DFT results

HCOO coadsorbed with acac on Mo(110) (acac preadsorbed at 2.3 nm⁻²), 1.75 nm² cell, acac: acetylacetonate / RPBE//rev-vdW-DF2 (remark: the same calculation in rev-vdW-DF2 missed its lab check on clean surfaces; the layer has a lower arrangement that the search missed; the clean surface's cell may differ in width) / adsorption energy relative to that on the clean surface (positive = destabilized): 0.73 eV
HCOO adsorbed on Rh(111) precovered with 1.9 (MeCp) per nm², 1.57 nm² cell / optB88-vdW//rev-vdW-DF2 (remark: the same calculation in rev-vdW-DF2 missed its lab check on clean surfaces; the clean surface's cell may differ in width) / adsorption energy relative to that on the clean surface (positive = destabilized): -0.15 eV
Si2H6 adsorbed on Ni/Si-terminated NiSi(111) precovered with 1.9 dmap per nm², 1.54 nm² cell, dmap: 1-dimethylamino-2-propoxide / rev-vdW-DF2 (remark: this method missed its lab check on clean surfaces; an adsorbed state may be short-lived; the layer has a lower arrangement that the search missed; the clean surface's cell may differ in width) / adsorption energy relative to that on the clean surface (positive = destabilized): 0.01 eV
CO2 adsorbed on Ru(10-15) already carrying 14.8 O adatoms per square nanometre, periodic surface cell of 1.35 square nanometres / rev-vdW-DF2 (remark: this method missed its lab check on clean surfaces; the search may have missed a lower arrangement of the layer; it binds differently on the clean surface) / adsorption energy relative to that on the clean surface (positive = destabilized): 0.96 eV
NH2 on Ir(211) in the presence of preadsorbed Cp (1.6 × 10¹⁴ cm⁻²), periodic surface cell of 1.82 square nanometres / r²SCAN+rVV10//rev-vdW-DF2 (remark: the same calculation in rev-vdW-DF2 missed its lab check on clean surfaces; the clean surface's cell may differ in width) / adsorption energy relative to that on the clean surface (positive = destabilized): 0.20 eV
RuCl2(CO)3 adsorbed on an aluminum-terminated RuAl(100) slab precovered with 3.7 chlorine atoms per nm², periodic surface cell of 1.07 square nanometres / r²SCAN+rVV10//rev-vdW-DF2 (remark: the same calculation in rev-vdW-DF2 missed its lab check on clean surfaces; an adsorbed state may be short-lived; it may split as it lands; the search may have missed a lower arrangement of the layer) / adsorption energy relative to that on the clean surface (positive = destabilized): 0.24 eV
CH3 adsorbed at Al/Ni-terminated NiAl(110) with 2.4 nm⁻² of pre-adsorbed dmap, 1.64 nm² cell, dmap: 1-dimethylamino-2-propoxide / RPBE//rev-vdW-DF2 (remark: the same calculation in rev-vdW-DF2 missed its lab check on clean surfaces; the layer rearranges into a lower form than its reference; the clean surface's cell may differ in width) / adsorption energy relative to that on the clean surface (positive = destabilized): 0.38 eV
MoCl4 adsorbed at 4.0 N(CH3)2 nm⁻² precoverage on the Si-terminated tetragonal MoSi2(112) surface, periodic surface cell of 1.24 square nanometres / optB88-vdW//rev-vdW-DF2 (remark: the same calculation in rev-vdW-DF2 missed its lab check on clean surfaces; the surface itself rearranges; a bond is so stretched that an adsorbate may be little more than its pieces; the layer rearranges into a higher form than its reference, and a lower one may exist; an adsorbed state may be short-lived; it may split as it lands) / adsorption energy relative to that on the clean surface (positive = destabilized): 2.02 eV
SiCl adsorbed on a silicon-terminated Mo3Si(110) slab precovered with 14.8 fluorine atoms per nm², periodic surface cell of 1.35 square nanometres / optB88-vdW//rev-vdW-DF2 (remark: the same calculation in rev-vdW-DF2 missed its lab check on clean surfaces; the surface itself rearranges; the layer rearranges into a higher form than its reference, and a lower one may exist; the layer has a lower arrangement that the search missed; may include a further rebuilding of the surface; the clean surface was searched harder than the layer) / adsorption energy relative to that on the clean surface (positive = destabilized): 0.68 eV
Al(C2H5)3(ads) on Al3Sc(111) (Al/Sc-terminated, precovered with Cp at 2.5 × 10¹⁴ cm⁻²), periodic surface cell of 2.03 square nanometres / rev-vdW-DF2 (remark: this method missed its lab check on clean surfaces; the surface itself rearranges; the clean surface's cell may differ in width) / adsorption energy relative to that on the clean surface (positive = destabilized): 0.41 eV
TaBr5 adsorbed on a silicon-terminated TaSi2(10-12) slab precovered with 13.8 hydrogen atoms per nm², periodic surface cell of 1.53 square nanometres / optB88-vdW//rev-vdW-DF2 (remark: the same calculation in rev-vdW-DF2 missed its lab check on clean surfaces; it may split as it lands; an adsorbed state may be short-lived; the clean surface was searched harder than the layer; it binds differently on the clean surface) / adsorption energy relative to that on the clean surface (positive = destabilized): 0.74 eV